Relaxed structures from a DFT study of these cases:
- MoO2Cl2 adsorbed on a full inhibitor layer of butanethiol (bound by BuSH → C4H9S* + ½ H2; 5.0 per nm²) on Mo(110), with half a layer of O in threefold hollows (2×1)
- the reaction MoO2Cl2 → MoO2Cl* + Cl* at a full inhibitor layer of butanethiol (bound by BuSH → C4H9S* + ½ H2; 5.0 per nm²) on Mo(110), with half a layer of O in threefold hollows (2×1)
- the reaction [C4H9S]* + MoO2Cl2 → Cl* + [C4H9S]MoO2Cl at a full inhibitor layer of butanethiol (bound by BuSH → C4H9S* + ½ H2; 5.0 per nm²) on Mo(110), with half a layer of O in threefold hollows (2×1)
- MoO2Cl2 adsorbed on a full inhibitor layer of butanethiol (bound by BuSH → C4H9S* + ½ H2; 5.0 per nm²), less one molecule per cell, on Mo(110), with half a layer of O in threefold hollows (2×1)
- the reaction [C4H9S]* + MoO2Cl2 → Cl* + [C4H9S]MoO2Cl at a full inhibitor layer of butanethiol (bound by BuSH → C4H9S* + ½ H2; 5.0 per nm²), less one molecule per cell, on Mo(110), with half a layer of O in threefold hollows (2×1)
- the reaction MoO2Cl2 → MoO2Cl* + Cl* at a full inhibitor layer of butanethiol (bound by BuSH → C4H9S* + ½ H2; 5.0 per nm²), less one molecule per cell, on Mo(110), with half a layer of O in threefold hollows (2×1)
- the reaction MoO2Cl2 → MoOCl2* + O* at a full inhibitor layer of butanethiol (bound by BuSH → C4H9S* + ½ H2; 5.0 per nm²), less one molecule per cell, on Mo(110), with half a layer of O in threefold hollows (2×1)

They can include metastable forms and reference structures, such as a clean host or a free molecule. Learned potentials proposed many of the starting structures, and made any amorphous part.

A slab (C32ClH72Mo104O13S8), relaxed in r2SCAN+rVV10 with the first 52 atoms held:
230
Lattice="13.7045 0 0 -5.4097 13.2607 0 0 0 30" pbc="T T F"
Mo 2.164 0.51 6
Mo 9.016 0.51 6
Mo -0.361 1.53 6
Mo 6.492 1.53 6
Mo 3.967 2.55 6
Mo 10.819 2.55 6
Mo 1.443 3.57 6
Mo 8.295 3.57 6
Mo -1.082 4.59 6
Mo 5.77 4.59 6
Mo 3.246 5.61 6
Mo 10.098 5.61 6
Mo 0.721 6.63 6
Mo 7.573 6.63 6
Mo -1.803 7.65 6
Mo 5.049 7.65 6
Mo 2.525 8.671 6
Mo 9.377 8.671 6
Mo 0 9.691 6
Mo 6.852 9.691 6
Mo -2.525 10.711 6
Mo 4.328 10.711 6
Mo 1.803 11.731 6
Mo 8.655 11.731 6
Mo -0.721 12.751 6
Mo 6.131 12.751 6
Mo 0 0 8.223
Mo 6.852 0 8.223
Mo 4.328 1.02 8.223
Mo 11.18 1.02 8.223
Mo 1.803 2.04 8.223
Mo 8.655 2.04 8.223
Mo -0.721 3.06 8.223
Mo 6.131 3.06 8.223
Mo 3.606 4.08 8.223
Mo 10.459 4.08 8.223
Mo 1.082 5.1 8.223
Mo 7.934 5.1 8.223
Mo -1.443 6.12 8.223
Mo 5.41 6.12 8.223
Mo 2.885 7.14 8.223
Mo 9.737 7.14 8.223
Mo 0.361 8.161 8.223
Mo 7.213 8.161 8.223
Mo -2.164 9.181 8.223
Mo 4.688 9.181 8.223
Mo 2.164 10.201 8.223
Mo 9.016 10.201 8.223
Mo -0.361 11.221 8.223
Mo 6.492 11.221 8.223
Mo -2.885 12.241 8.223
Mo 3.967 12.241 8.223
Mo 2.18 0.501 10.398
Mo 9.034 0.498 10.449
Mo -0.355 1.537 10.419
Mo 10.852 2.566 10.424
Mo 1.459 3.546 10.438
Mo 8.305 3.549 10.433
Mo 5.777 4.559 10.437
Mo 3.262 5.603 10.414
Mo 0.727 6.631 10.428
Mo 5.077 7.615 10.435
Mo 9.371 8.671 10.443
Mo 6.882 9.687 10.428
Mo 4.344 10.691 10.419
Mo 8.667 11.741 10.437
Mo 6.512 1.521 10.501
Mo 4.003 2.551 10.474
Mo -1.051 4.61 10.472
Mo 10.146 5.619 10.482
Mo 7.581 6.613 10.455
Mo -1.795 7.653 10.451
Mo 2.565 8.664 10.482
Mo 0.035 9.7 10.505
Mo -2.514 10.713 10.473
Mo 1.804 11.716 10.464
Mo -0.708 12.746 10.463
Mo 6.158 12.754 10.469
Mo 1.766 2.069 12.599
Mo 10.492 4.15 12.639
Mo 7.927 5.12 12.645
Mo 5.401 6.147 12.636
Mo 2.882 7.197 12.643
Mo 0.4 8.284 12.619
Mo 4.875 9.213 12.634
Mo 6.487 11.262 12.645
Mo -2.864 12.255 12.628
Mo 3.978 12.348 12.599
Mo 0.157 0.057 12.657
Mo 6.87 0.081 12.704
Mo 4.301 1.042 12.707
Mo 11.295 1.118 12.665
Mo 8.873 2.114 12.659
Mo -0.725 3.157 12.718
Mo 3.683 4.1 12.668
Mo 1.253 5.159 12.659
Mo 9.816 7.141 12.652
Mo 7.281 8.187 12.735
Mo -2.161 9.186 12.674
Mo 8.958 10.17 12.737
Mo 6.215 3.143 12.796
Mo -0.252 11.309 12.803
Mo -1.224 6.196 12.869
Mo 2.383 10.325 12.862
O 5.579 12.7 13.748
O 8.548 0.466 13.807
O 3.276 2.435 13.805
O 0.974 3.495 13.795
O 9.494 5.492 13.8
O 6.992 6.503 13.822
O 4.493 7.535 13.793
O 1.978 8.568 13.829
O -0.571 9.582 13.827
O -3.107 10.616 13.785
O 8.084 11.689 13.823
O 5.907 1.444 13.862
O -1.699 4.484 13.924
S -2.437 7.482 14.514
S 12.825 1.438 14.581
S 5.028 4.408 14.631
S -1.565 12.745 14.606
Cl 7.946 3.245 14.684
S 0.536 6.291 14.683
S 4.203 10.336 14.674
S 1.284 11.561 14.653
S 8.418 8.877 14.773
H -3.713 12.021 15.453
H 10.89 0.472 15.659
H 10.681 3.04 15.682
H 7.155 10.709 15.742
H 4.798 2.352 15.819
H 0.561 4.155 15.81
H 2.8 8.725 15.813
H -0.426 10.379 15.87
C -2.831 12.45 15.929
C 11.664 1.156 16.008
H 4.504 8.368 16.012
C 3.768 9.175 16.039
H 1.812 1.192 16.064
H 3.419 3.424 16.127
C 4.509 3.374 16.074
C 0.312 5.171 16.124
H 11.021 5.715 16.083
C 10.748 6.772 16.128
C 7.398 9.694 16.068
H 9.661 6.854 16.17
H 6.477 9.119 16.169
C 0.544 10.779 16.165
H -0.738 5.195 16.419
H 1.189 9.933 16.412
C 11.088 2.462 16.518
H -2.382 11.677 16.561
C 2.224 0.424 16.729
H 12.261 0.652 16.77
H 2.25 5.783 16.827
H 9.181 1.637 17.046
H 11.88 3.077 16.963
H -1.18 7.602 17.009
H -0.154 12.64 16.972
H 3.111 0.854 17.206
H 6.269 3.872 17.201
C 1.229 5.694 17.221
C -2.253 7.543 17.23
H -2.62 8.576 17.227
H 9.12 10.267 17.218
C 5.183 3.86 17.342
H 9.041 4.142 17.318
H 3.094 10.783 17.3
C 0.442 11.78 17.299
H -5.048 12.78 17.274
C 8.206 9.677 17.358
C 3.781 9.932 17.354
C 9.982 2.203 17.537
H 0.925 6.711 17.498
H 4.772 10.365 17.523
H 4.883 4.893 17.555
H 8.533 8.65 17.563
H 1.43 12.179 17.553
C 1.189 0.028 17.782
H 0.211 1.953 17.935
C 9.426 3.497 18.113
H 1.618 3.817 18.171
H -1.143 10.673 18.248
H 10.365 1.568 18.345
H 5.151 1.938 18.299
H 2.404 8.611 18.343
H 7.098 11.223 18.377
C 4.831 2.961 18.526
C 1.242 4.804 18.456
C 3.397 9.038 18.528
C -0.197 11.149 18.534
H -3.778 12.544 18.454
C 0.657 1.2 18.59
H 3.741 2.924 18.64
H 10.2 4.053 18.647
H -2.051 5.904 18.602
C -2.455 6.923 18.607
H 4.084 8.184 18.575
C 7.436 10.198 18.566
H 6.531 9.595 18.7
H 8.611 3.305 18.814
H 0.216 4.648 18.812
H 10.178 6.824 18.812
H 0.443 10.338 18.901
H 1.457 1.687 19.154
H 3.122 5.551 19.225
H -0.106 0.88 19.303
H -1.131 12.945 19.305
H -0.71 7.832 19.516
C 2.099 5.383 19.572
C -0.446 12.162 19.643
C -1.784 7.74 19.703
H -2.198 8.751 19.744
H 9.177 10.752 19.739
C 5.467 3.422 19.83
H 6.556 3.43 19.751
C 8.272 10.148 19.839
H 2.715 10.636 19.824
H 1.706 6.346 19.909
C 3.403 9.787 19.853
H 0.484 12.65 19.946
H 5.148 4.435 20.087
H 8.584 9.123 20.058
H 4.398 10.181 20.074
H 2.145 4.717 20.436
H -0.882 11.693 20.526
H 5.197 2.766 20.659
H -1.916 7.283 20.685
H 3.105 9.143 20.683
H 7.716 10.519 20.702

A molecule (C4ClH9MoO2S), relaxed in r2SCAN+rVV10:
18
C4ClH9MoO2S
C 0.852 0.473 2.52
C 0.17 1.118 1.321
C 0.371 0.31 0.043
C -0.337 0.95 -1.137
S -0.037 0.121 -2.752
H 1.928 0.381 2.356
H 0.701 1.061 3.426
H 0.457 -0.528 2.701
H 0.558 2.131 1.172
H -0.902 1.224 1.516
H 1.438 0.211 -0.175
H -0.012 -0.705 0.198
H 0.013 1.972 -1.295
H -1.418 0.976 -0.989
Mo -0.874 -1.978 -2.349
O -1.348 -2.594 -3.842
O -2.215 -1.781 -1.344
Cl 0.655 -3.343 -1.371

A slab (C32Cl2H72Mo105O15S8), relaxed in r2SCAN+rVV10 with the first 52 atoms held:
234
Lattice="13.7045 0 0 -5.4097 13.2607 0 0 0 30" pbc="T T F"
Mo 2.164 0.51 6
Mo 9.016 0.51 6
Mo -0.361 1.53 6
Mo 6.492 1.53 6
Mo 3.967 2.55 6
Mo 10.819 2.55 6
Mo 1.443 3.57 6
Mo 8.295 3.57 6
Mo -1.082 4.59 6
Mo 5.77 4.59 6
Mo 3.246 5.61 6
Mo 10.098 5.61 6
Mo 0.721 6.63 6
Mo 7.573 6.63 6
Mo -1.803 7.65 6
Mo 5.049 7.65 6
Mo 2.525 8.671 6
Mo 9.377 8.671 6
Mo 0 9.691 6
Mo 6.852 9.691 6
Mo -2.525 10.711 6
Mo 4.328 10.711 6
Mo 1.803 11.731 6
Mo 8.655 11.731 6
Mo -0.721 12.751 6
Mo 6.131 12.751 6
Mo 0 0 8.223
Mo 6.852 0 8.223
Mo 4.328 1.02 8.223
Mo 11.18 1.02 8.223
Mo 1.803 2.04 8.223
Mo 8.655 2.04 8.223
Mo -0.721 3.06 8.223
Mo 6.131 3.06 8.223
Mo 3.606 4.08 8.223
Mo 10.459 4.08 8.223
Mo 1.082 5.1 8.223
Mo 7.934 5.1 8.223
Mo -1.443 6.12 8.223
Mo 5.41 6.12 8.223
Mo 2.885 7.14 8.223
Mo 9.737 7.14 8.223
Mo 0.361 8.161 8.223
Mo 7.213 8.161 8.223
Mo -2.164 9.181 8.223
Mo 4.688 9.181 8.223
Mo 2.164 10.201 8.223
Mo 9.016 10.201 8.223
Mo -0.361 11.221 8.223
Mo 6.492 11.221 8.223
Mo -2.885 12.241 8.223
Mo 3.967 12.241 8.223
Mo 2.188 0.493 10.42
Mo 9.038 0.533 10.445
Mo -0.349 1.531 10.432
Mo 1.467 3.54 10.44
Mo 8.327 3.577 10.425
Mo 5.774 4.589 10.416
Mo 3.273 5.613 10.427
Mo 0.732 6.614 10.423
Mo 6.877 9.697 10.428
Mo 4.348 10.716 10.431
Mo 1.824 11.735 10.412
Mo 8.679 11.729 10.428
Mo -0.711 12.735 10.437
Mo 6.514 1.526 10.466
Mo 3.984 2.548 10.469
Mo 10.836 2.559 10.464
Mo -1.059 4.592 10.49
Mo 10.145 5.629 10.484
Mo 7.578 6.624 10.464
Mo -1.804 7.638 10.458
Mo 5.068 7.669 10.457
Mo 2.548 8.67 10.469
Mo 9.385 8.672 10.458
Mo 0.011 9.671 10.457
Mo -2.513 10.703 10.497
Mo 6.155 12.762 10.5
Mo 6.851 0.033 12.635
Mo 1.802 2.053 12.627
Mo 1.273 5.149 12.647
Mo 7.904 5.114 12.609
Mo 0.366 8.243 12.614
Mo 4.865 9.226 12.648
Mo 2.249 10.263 12.645
Mo 6.492 11.27 12.646
Mo 0.199 0.01 12.664
Mo 4.331 1.043 12.696
Mo 11.314 1.059 12.722
Mo 8.754 2.048 12.681
Mo -0.7 3.148 12.704
Mo 6.271 3.106 12.668
Mo 3.711 4.087 12.652
Mo 5.379 6.128 12.698
Mo 9.839 7.13 12.664
Mo 2.884 7.18 12.659
Mo 7.268 8.185 12.724
Mo -2.16 9.197 12.707
Mo -0.179 11.273 12.685
Mo -2.807 12.241 12.685
Mo 3.953 12.278 12.696
Mo 10.447 4.083 12.755
Mo 8.952 10.189 12.754
Mo -1.256 6.166 12.856
O 6 1.458 13.806
O 3.345 2.434 13.818
O 0.996 3.496 13.786
O 9.408 5.498 13.826
O 7.017 6.505 13.8
O 4.488 7.602 13.827
O 1.964 8.613 13.763
O -0.507 9.609 13.826
O -3.114 10.632 13.828
O 5.582 12.667 13.809
O 8.374 0.396 13.855
O -1.633 4.478 13.914
O 8.063 11.667 13.858
S 13.009 1.321 14.536
S 3.708 10.693 14.546
S -1.215 12.57 14.545
S 5.196 4.475 14.553
S -2.437 7.435 14.586
S 9.913 2.666 14.713
S 0.562 6.285 14.678
S 8.405 8.852 14.77
H 6.136 9.46 15.427
H 7.633 2.681 15.525
H 1.517 10.38 15.512
H 3.054 4.08 15.604
H 8.412 4.274 15.65
C 8.539 3.205 15.837
H 0.532 4.178 15.85
C 2.41 10.907 15.85
H 6.216 13.094 15.791
C 7.107 9.475 15.926
H -2.782 11.313 15.858
H 2.223 11.983 15.861
C 4.066 4.197 15.995
H 10.865 5.521 15.951
H 9.499 6.649 15.992
C 12.375 0.564 16.094
H 4.651 2.136 16.101
C 0.197 5.183 16.113
C 10.583 6.57 16.071
H 7.371 10.513 16.132
C -1.961 11.976 16.135
H -0.884 5.147 16.239
H 7.24 6.699 16.201
H -5.077 12.48 16.253
H 5.607 7.234 16.438
H 3.853 8.579 16.445
H -0.563 10.388 16.427
H 7.007 0.873 16.633
H 11.902 1.386 16.634
H 4.13 5.117 16.583
H -2.353 12.873 16.621
C 4.501 2.978 16.784
H 2.148 8.397 16.754
H 9.507 0.87 16.894
C 6.587 7.189 16.929
C 8.087 13.189 16.891
C -0.917 11.267 16.977
H -0.052 11.922 17.13
H 0.512 0.689 17.215
H 1.984 5.718 17.186
C 7.081 8.611 17.179
C 3.063 8.848 17.156
C 2.893 10.361 17.175
H 2.541 2.29 17.313
C 8.904 2.901 17.279
H 5.467 3.173 17.264
C 0.9 5.737 17.341
C -2.597 7.197 17.343
H -1.503 7.242 17.329
H -2.949 8.234 17.398
H 9.889 3.321 17.499
H 0.637 6.792 17.479
H 3.829 10.852 17.471
C 7.475 0.826 17.621
C 8.882 1.411 17.615
H 8.08 8.584 17.634
C 3.454 2.607 17.833
H 6.721 11.786 17.791
H 8.187 3.429 17.923
H 6.426 9.106 17.909
H 2.147 10.629 17.932
H 2.077 13.04 17.934
H 6.143 5.346 17.991
C 7.526 12.459 18.11
H 4.336 0.661 18.209
C 6.505 6.356 18.201
H -2.349 10.19 18.165
H 9.036 10.913 18.19
H 6.835 1.369 18.32
C -1.48 10.835 18.328
H 3.18 3.493 18.416
H 0.77 3.901 18.453
H 11.001 5.394 18.519
H 9.542 6.358 18.548
H 3.518 7.206 18.507
C 3.368 8.287 18.534
H 9.342 1.262 18.596
C 0.538 4.962 18.603
C 10.634 6.426 18.572
H -0.053 9.231 18.641
O 11.872 2.607 18.664
H 7.484 6.257 18.676
C 3.939 1.511 18.771
H -0.545 5.021 18.751
C 8.597 11.669 18.847
H 7.054 13.181 18.784
H 5.833 6.807 18.934
H -1.849 11.712 18.87
H 4.272 8.738 18.954
H 2.549 8.49 19.229
C -0.446 10.103 19.173
H -4.3 12.325 19.182
H 3.134 1.149 19.414
H 4.742 1.876 19.416
H 0.396 10.757 19.412
H 2.337 5.384 19.746
H 8.192 11.161 19.724
C 1.252 5.485 19.84
C -2.618 7.073 19.872
H -1.527 7.117 19.926
H -2.997 8.096 19.948
H 1.035 6.544 19.996
H -0.874 9.755 20.114
Mo 12.171 2.499 20.328
Cl 0.591 1.765 20.688
H 0.942 4.947 20.737
H 10.74 6.511 20.739
O 11.947 4.006 21.055
Cl 10.771 0.972 21.257

A slab (C32Cl2H72Mo105O15S8), relaxed in r2SCAN+rVV10 with the first 52 atoms held:
234
Lattice="13.7045 0 0 -5.4097 13.2607 0 0 0 30" pbc="T T F"
Mo 2.164 0.51 6
Mo 9.016 0.51 6
Mo -0.361 1.53 6
Mo 6.492 1.53 6
Mo 3.967 2.55 6
Mo 10.819 2.55 6
Mo 1.443 3.57 6
Mo 8.295 3.57 6
Mo -1.082 4.59 6
Mo 5.77 4.59 6
Mo 3.246 5.61 6
Mo 10.098 5.61 6
Mo 0.721 6.63 6
Mo 7.573 6.63 6
Mo -1.803 7.65 6
Mo 5.049 7.65 6
Mo 2.525 8.671 6
Mo 9.377 8.671 6
Mo 0 9.691 6
Mo 6.852 9.691 6
Mo -2.525 10.711 6
Mo 4.328 10.711 6
Mo 1.803 11.731 6
Mo 8.655 11.731 6
Mo -0.721 12.751 6
Mo 6.131 12.751 6
Mo 0 0 8.223
Mo 6.852 0 8.223
Mo 4.328 1.02 8.223
Mo 11.18 1.02 8.223
Mo 1.803 2.04 8.223
Mo 8.655 2.04 8.223
Mo -0.721 3.06 8.223
Mo 6.131 3.06 8.223
Mo 3.606 4.08 8.223
Mo 10.459 4.08 8.223
Mo 1.082 5.1 8.223
Mo 7.934 5.1 8.223
Mo -1.443 6.12 8.223
Mo 5.41 6.12 8.223
Mo 2.885 7.14 8.223
Mo 9.737 7.14 8.223
Mo 0.361 8.161 8.223
Mo 7.213 8.161 8.223
Mo -2.164 9.181 8.223
Mo 4.688 9.181 8.223
Mo 2.164 10.201 8.223
Mo 9.016 10.201 8.223
Mo -0.361 11.221 8.223
Mo 6.492 11.221 8.223
Mo -2.885 12.241 8.223
Mo 3.967 12.241 8.223
Mo 2.188 0.494 10.419
Mo -0.35 1.53 10.433
Mo 1.471 3.54 10.437
Mo 8.325 3.571 10.423
Mo 5.778 4.582 10.414
Mo 3.274 5.612 10.424
Mo 0.733 6.616 10.418
Mo 5.072 7.653 10.443
Mo 6.87 9.695 10.436
Mo 4.346 10.713 10.431
Mo 1.814 11.727 10.41
Mo 8.679 11.727 10.424
Mo -0.713 12.737 10.436
Mo 9.043 0.517 10.477
Mo 6.51 1.52 10.461
Mo 3.985 2.548 10.471
Mo 10.838 2.555 10.471
Mo -1.059 4.588 10.492
Mo 10.143 5.63 10.486
Mo 7.58 6.622 10.469
Mo -1.806 7.639 10.453
Mo 2.566 8.674 10.477
Mo 9.381 8.671 10.458
Mo 0.014 9.675 10.455
Mo -2.514 10.703 10.497
Mo 6.163 12.76 10.503
Mo 6.845 0.03 12.633
Mo 1.8 2.057 12.631
Mo 7.904 5.121 12.62
Mo 1.288 5.151 12.634
Mo 0.37 8.252 12.596
Mo 0.197 0.007 12.659
Mo 4.333 1.046 12.694
Mo 8.733 2.074 12.671
Mo 6.273 3.119 12.665
Mo -0.692 3.166 12.696
Mo 3.713 4.093 12.656
Mo 5.379 6.141 12.692
Mo 9.844 7.129 12.668
Mo 2.89 7.179 12.652
Mo 7.25 8.207 12.727
Mo -2.159 9.199 12.701
Mo 4.865 9.253 12.692
Mo 2.268 10.288 12.683
Mo -0.173 11.28 12.689
Mo 6.489 11.288 12.652
Mo -2.802 12.244 12.687
Mo 3.955 12.31 12.656
Mo 11.327 1.097 12.766
Mo 10.457 4.1 12.753
Mo -1.262 6.173 12.848
Mo 8.957 10.196 12.75
O 1.956 8.621 13.742
O 8.391 0.405 13.82
O 6.005 1.464 13.802
O 3.347 2.437 13.818
O 0.997 3.507 13.788
O 9.407 5.499 13.841
O 7.016 6.516 13.799
O 4.478 7.583 13.841
O -0.505 9.606 13.816
O -3.108 10.635 13.827
O 5.552 12.66 13.816
O -1.62 4.488 13.917
O 8.064 11.67 13.861
S -1.212 12.563 14.542
S 13.051 1.301 14.55
S 5.209 4.465 14.552
S 0.561 6.323 14.626
S -2.428 7.441 14.58
S 3.824 10.49 14.62
S 10.003 2.607 14.651
S 8.436 8.853 14.744
H 7.72 2.603 15.48
H 6.326 9.746 15.561
H 3.132 3.945 15.68
H 3.377 8.452 15.773
H 6.412 12.9 15.761
C 8.669 2.921 15.914
H 0.615 4.27 15.893
H -2.765 11.311 15.88
H 8.655 4.007 16.039
C 4.15 4.115 16.033
H 10.926 5.54 15.978
H 9.533 6.637 16.008
C 3.141 9.488 16.021
H 2.056 9.602 16.005
C 7.315 9.598 15.999
C 12.474 0.452 16.079
H 6.983 0.641 16.076
H 4.759 2.062 16.126
C 0.288 5.286 16.124
C 10.619 6.584 16.081
C -1.895 11.914 16.139
H 9.538 0.357 16.172
H 7.069 6.811 16.187
H 7.745 10.575 16.221
H -0.782 5.252 16.328
H -0.615 10.208 16.3
H -4.87 12.53 16.27
H 11.897 1.208 16.614
H 4.188 5.035 16.624
H 5.551 7.575 16.551
H 2.128 12.327 16.595
H -2.206 12.803 16.695
C 4.682 2.921 16.801
C 7.524 0.123 16.871
C -0.834 11.116 16.873
H 0.092 11.694 16.919
C 8.24 13.211 16.89
C 8.94 0.654 17.041
H 2.141 5.947 16.992
C 6.545 7.369 16.97
H 0.601 0.781 17.176
C 8.998 2.174 17.195
H 5.697 3.135 17.159
C 7.262 8.692 17.22
C 1.077 5.93 17.254
C -2.559 7.248 17.334
H -1.466 7.314 17.303
C 3.751 9.912 17.344
H 4.838 9.995 17.251
H 0.781 6.982 17.356
H -2.928 8.28 17.37
H 9.985 2.487 17.545
H 2.79 2.285 17.597
H 8.282 8.5 17.579
H 3.392 10.907 17.627
H 6.952 0.227 17.798
H 9.41 0.193 17.916
H 6.949 11.788 17.867
H 8.277 2.494 17.96
C 3.775 2.58 17.98
H 5.914 5.579 18.036
H 6.759 9.238 18.03
C 7.751 12.484 18.142
H 4.567 0.581 18.242
C 6.426 6.525 18.231
H 3.827 7.928 18.165
H -4.424 10.957 18.195
O 12.204 2.91 18.321
H -2.181 10.162 18.266
C -1.264 10.758 18.294
C 3.408 8.904 18.437
H 1.138 4.156 18.461
H 11.094 5.469 18.544
H 2.323 8.765 18.47
H 0.05 9.054 18.516
H 3.608 3.474 18.593
C 0.88 5.214 18.582
H 7.411 6.283 18.637
H 9.617 6.412 18.591
C 10.71 6.495 18.587
C 4.354 1.468 18.844
H -0.183 5.247 18.844
H -1.51 11.672 18.843
C 8.869 11.734 18.846
H 7.288 13.202 18.825
H 5.872 7.049 19.015
C -0.172 9.993 19.028
H 0.751 10.579 19.068
H -4.018 12.409 19.112
H 5.295 1.78 19.303
H 2.77 5.802 19.475
H 3.668 1.181 19.642
C 1.702 5.824 19.709
C 3.913 9.328 19.808
H 4.999 9.455 19.805
H 8.52 11.255 19.763
H 1.424 6.868 19.875
C -2.522 7.175 19.863
H -1.431 7.225 19.895
H -2.905 8.198 19.925
Mo 12.368 2.688 19.995
H -0.463 9.753 20.052
H 3.472 10.281 20.11
Cl 0.728 1.85 20.471
H 1.55 5.285 20.646
H 3.667 8.588 20.571
Cl 10.813 1.19 20.704
H 10.855 6.631 20.749
O -1.561 4.151 20.807
